First-principles data

| formula | symmetry | system | functional | remark | result |
|---|---|---|---|---|---|
| surface reaction HCOOH_ads → CHOH_ads + O_ads on Mo(321) with 6.3 × 10¹⁴ cm⁻² of preadsorbed Br | - | 1.11 nm² cell | harmonic transition-state theory on r2SCAN+rVV10//rev-vdW-DF2 | the same calculation in rev-vdW-DF2 missed its lab check on clean surfaces' barriers | log10 of the forward rate constant in s⁻¹ (200 °C) 9.1; log10 of the forward rate constant in s⁻¹ (300 °C) 9.8; log10 of the forward rate constant in s⁻¹ (400 °C) 10.3; log10 of the backward rate constant in s⁻¹ (300 °C, per site at unit coverages) -1.1 |
| initially clean Ru(0001) surface with Cl at a coverage of 5.3 × 10¹⁴ cm⁻² | - | recoil ejection of RuCl from the surface, kick along the outward normal to the group fragment of 1 Ru and 1 Cl as a whole with ligands that it shared with its neighbours, which has 9 Ru-Ru and 2 Cl-Ru bonds to the surface and whose Ru lies 1.96 Å below the highest atom, 0.76 nm² cell at 0 K | r2SCAN+rVV10 on r2SCAN geometries | the same calculation in r2SCAN missed its lab check on differences between elements' cohesive energies | frozen-atom removal energy (to take neutral fragment of 1 Ru and 1 Cl far away with every atom frozen) 9.09 eV |
| the aqueous cleavage of the Si-O bond of SiF-O at a corner of the prism Si6O9, on the edge between its two triangles, whose other corners bear H (a cluster model of SiO2) by H3PO4 | - | 3 further explicit waters, etchant at 1 mol/L, an alternative to the lowest path found, associative path | LC-ωPBE-D3(BJ)/SMD//B3LYP-D4 | this method missed its lab check | Gibbs energy barrier at 25 °C (largest rise from the reactants or any minimum reached first) 76.7 kJ/mol |
| bare (10-10) β-Si3N4 | - | surface Si atom (bonded to 4 N; 0.6 Å below the adsorbate-free surface's top heavy atom; one of 3 alike) beside intact adsorbed EtOH, coverage 0.76 per nm² | r2SCAN ΔSCF on r2SCAN+rVV10 geometries | its lab check passed, but had no case like this; a bond of the surface opens | core-level Si 2p3/2 binding energy (from the vacuum level of the adsorbate-free surface, calibrated to one measured line) 108.29 eV; core-level Si 2p3/2 binding-energy shift (relative to the substrate's own line) 0.90 eV; initial-state part of the Si 2p3/2 shift (relative to the substrate's own line) 0.99 eV; final-state (screening) part of the Si 2p3/2 shift (relative to the substrate's own line) -0.09 eV |
| outward N diffusion at the (111) surface of ferromagnetic Ni | - | the most weakly bound atom of an adsorbed layer of 4.2 N atoms/nm² (2 per cell), with the others left on the surface, from its most stable site up to 2.15 Å deep to that on the surface | rev-vdW-DF2 | not checked against measurements; the saddle leads to a state with another adatom moved | overall barrier (without zero-point energy) 0.48 eV; zero-point correction to the barrier -0.03 eV; rate prefactor (300 °C) 9.5e+12 s⁻¹ |
| the reaction Ni(tmeda)Cl2* + Al(C2H5)2* → Ni(tmeda)Cl* + Al(C2H5)2Cl* on Al-terminated Ni2Al3(10-11) | - | tmeda: tetramethylethylenediamine | harmonic transition-state theory on RPBE//rev-vdW-DF2 | - | log10 of the forward rate constant in s⁻¹ (200 °C, per site at unit coverages) 2.6; log10 of the forward rate constant in s⁻¹ (300 °C, per site at unit coverages) 4.2; log10 of the forward rate constant in s⁻¹ (400 °C, per site at unit coverages) 5.4; log10 of the backward rate constant in s⁻¹ (300 °C, per site at unit coverages) -2.1 |
| perovskite SrTiO3 with 1 Ba for Sr and 1 Hf for Ti in 8 formula units | - | one quasi-random cell, stress-free, space group R3, pseudocubic axes a ≤ b ≤ c, single domain at 0 K and fixed strain | r2SCAN+rVV10 with PBEsol's Born charges and ε∞ | this method missed its lab check; the cell is polar, so this may be a frozen ferroelectric's response; omits the quantum motion that keeps real SrTiO3 non-polar | mean static permittivity 99.0; static permittivity along a 99.0; static permittivity along b 99.0; static permittivity along c 99.0 |
| HfN | Fm-3m | He bound to the N vacancy, He next to 3 Hf and 3 N, including the vacancy's formation, He taken from He gas, removed N referred to the pure element | r2SCAN+rVV10 on rescaled r2SCAN geometries | not checked against measurements | solution energy (without zero-point energy) 7.10 eV; solution energy (with zero-point energy from r2SCAN) 7.21 eV |
| polar Pca2₁ phase of Hf0.75Zr0.25O2 with 3.12 cat.% Ba and compensating vacancies on 1.56% of O sites | - | stress-free, one quasi-random Hf23Zr8BaO63 cell, uniform polarization reversal with the polar and spacer layers swapping roles | PBEsol | the same calculation in r2SCAN+rVV10 missed its lab check; another path to the same state is lower; real films switch at far lower fields | intrinsic coercive field from the path's steepest slope (forward) 15.4 MV/cm; intrinsic coercive field from the path's steepest slope (backward) 13.4 MV/cm |
| α-cristobalite SiO2(101) slab bearing 4.9 single silanols (≡Si-OH) per square nanometer of surface | - | band of the bend of OH bonded to Si (mixed with the Si-O stretch of OH bonded to Si; the lower in wavenumber of 2 such; one mode per cell) at the reacting site before the step O-HfCl3* + iPrOH → O-HfCl2(OiPr)* + HCl (earlier: HfCl4 binds at O-H and loses Cl as HCl), 1.6 nm² cell | PBEsol | not checked against measurements; rough, from few k-points | infrared intensity (per cell, summed over both in-plane directions) 11 km/mol |
| phosphosilicate glass (P/Si molar ratio 0.125, simulated as Si32P4O74) | - | reaction P-O + HBr → P-Br + H-O of one molecule with one P-O bond, at one 1.55 Å bond picked as typical, with the attacked P bonded to 4 O, and the leaving O to 1 P and 1 Si at an angle of 152° to the bond | r2SCAN+rVV10 | barely checked against measurements; the glass is a bond-switching model; probably about 0.2 eV too low, to judge by coupled cluster on molecules | transition-state energy (relative to the free gas and the empty glass) 2.31 eV; activation barrier (from the molecule's lowest state beside the bond) 2.41 eV |
| Cu in place of Sc at the Al3Sc(111)/AlN(000-1) (wurtzite, N-terminated) coincidence interface | - | one solute atom per 1.16 nm², matched at 4:13 surface cells, rotated by 13.9°, AlN strained by 3.2% and 3.2% | RPBE | the same calculation in r2SCAN missed its lab check; an idealized interface, with no sites tried inside the AlN; the conductor would break within itself first; the fracture surfaces are metastable; includes a transfer of charge that parted faces wouldn't have | Rice-Wang change in the work of separation per solute atom (negative if embrittling) (solute on the AlN fracture surface) 0.26 eV |
| GaN capped with SiO2 on its polar surfaces | - | Ga atom (bonded to 3 N at 1.98 to 2.02 Å; 3.0 Å from the defect's centre; 0.6 Å into the GaN from the interface at the Ga face (0001) of GaN) at an O vacancy with added F (charge 0; spin moment 1 μB; 1.0 Å into the amorphous SiO2 from the interface at the Ga face (0001) of GaN) in a stack | PBEsol ΔSCF on HSE06 geometries | atoms' shifts narrowly missed their lab check; one small model of the interface | initial-state part of the Ga 2p shift (relative to the mean line inside the GaN without the defect) -0.14 eV; final-state (screening) part of the Ga 2p shift (relative to the mean line inside the GaN without the defect) -0.08 eV |
| wurtzite GaN with Li on 12.5% of the cation sites and Ti on 25% of the cation sites | - | stress-free, one quasi-random Ga30Ti12Li6N48 cell | HSE06 on r2SCAN+rVV10 geometries | this method missed its lab check | computed band gap (counting any defect levels) 2.3 eV |
| 4H-SiC | P6_3mc | pair made of B substituting for C and Mg substituting for Si, on the quasi-cubic site of C and the quasi-cubic site of Si, net spin 0 μB at charge -1 and 1 μB at charge -2, in a metastable form at charge -1 | HISS | such values missed their lab check | vertical emission energy if radiative (electron capture at charge -1) 1.09 eV; vertical photoionization energy (electron release from charge -2) 2.07 eV; vertical emission energy if radiative (hole capture at charge -2) 1.61 eV; vertical photoionization energy (hole release from charge -1) 2.59 eV |
| a-In-Zn-O (cation ratio In:Zn = 1:1) | - | In atom (bonded to 6 O at 2.10 to 2.35 Å), defect-free, quenched sample 6 | r2SCAN with semicore states | such values missed their lab check, which had only other elements; a learned potential made the glass | quadrupole coupling C_Q of ¹¹⁵In 249 MHz |